{"compound": "Fe on Ga's site with added H near the interface of SiO2 on the polar faces of GaN", "system": "3.2 Å deep in GaN, interface 1, Ga-face (0001) GaN/SiO2", "method": "HSE06 hybrid DFT", "remark": "one site in one model; its depth differs with its charge; not checked against measurements", "+1/0 CTL relative to the GaN VBM [eV]": 1.10}